{"compound": "trigonal Zn2Ag2Sr3P4", "space_group": "P-3m1", "method": "vdW-DF-C09", "DOS within ~0.4 eV of E_F [states/eV per atom]": 0.093}